PBEsol run on Ta (tantalum) (space group Im3̄m, No. 229), Si solute substituting for Ta at the 71° mixed dislocation with Burgers vector 1/2⟨111⟩, slip vector 1/2⟨111⟩ on (110), line sense along ⟨111⟩, one defect per 8.5 Å of dislocation length (remark: the same calculation in r2SCAN missed its lab check) finished: dislocation binding energy E_b (E_b > 0 means attraction) = 1.14 eV
r²SCAN+rVV10 run on twofold-coordinated O with a dangling bond (bonded to two Al) near the a-Al₂O₃/monolayer-MoS₂ interface, 1.2 Å into the amorphous Al2O3 from interface 1, total charge 0, reaction: O-H → bare O + H on a nearby anion (remark: one path at one site in one model; not checked against measurements) finished: activation energy of the forward reaction = 0.11 eV
G0W0@ωB97X-D3(BJ)//ωB97X-D3(BJ) run on gaseous Te(SiMe3)F, name: fluoro(trimethylsilyl)tellurium (remark: not checked against measurements) finished: IE of occupied level 14, numbered from the top with degenerate levels merged = 22.4 eV, IE of occupied level 15, numbered from the top with degenerate levels merged = 23.4 eV, IE of occupied level 16, numbered from the top with degenerate levels merged = 35.1 eV
r2SCAN run on O vacancy near the monoclinic-ZrO₂(001)/amorphous-SiO₂ interface, 3.5 Å from interface 2 in a-SiO₂, coordinated by 2 Si (remark: one site in one model; shallow levels aren't counted; a nearby site is lower; a lower state of another sort isn't counted; includes a wider rearrangement of the stack) finished: preferred charge state with E_F at the top of the valence band of monoclinic ZrO₂ = 2 e, lowest-energy charge state with E_F at the CBM of monoclinic ZrO₂ = 0.00 e